DFT results

At the r2SCAN, averaged at 300 K level, tetragonal OSSn2 (space group P4/nmm) shows a mean hole mass of 1.01 mₑ.
According to r2SCAN+rVV10, averaged at 300 K, AlGeTe (space group R-3m) has a mean hole mass of 0.34 mₑ.
At the a calculation of effective masses (r2SCAN on HSE06's structure, without spin-orbit coupling) level, spinel ZnGa2O4 (space group Fd-3m) shows a mean hole mass of 2.07 mₑ, a density-of-states mass of the electrons of 0.27 mₑ, an electron mass in the lightest direction of 0.27 mₑ, an electron mass in the heaviest direction of 0.27 mₑ, an electrons' distance to the next band at their edge of 3.62 eV and a density-of-states mass of the holes of 13.14 mₑ.
According to r2SCAN, averaged at 300 K, tetragonal Br5InSn2 (space group I4/mcm) has a mean hole mass of 0.98 mₑ.
At the r2SCAN+rVV10, averaged at 300 K level, monoclinic Br4I2K2Pd (space group C2/m) shows a mean hole mass of 0.328 mₑ.
At the r2SCAN, averaged at 300 K level, rhombohedral BrInMgS2 (space group R-3m) shows a mean hole mass of 2.66 mₑ.
At the r2SCAN+D3, averaged at 300 K level, orthorhombic Cl3Sb (space group Pnma) shows a mean hole mass of 2.494 mₑ.
According to r2SCAN+U, averaged at 300 K, rhombohedral Bi2MnNiO6 (space group R3) has a mean hole mass of 2.92 mₑ.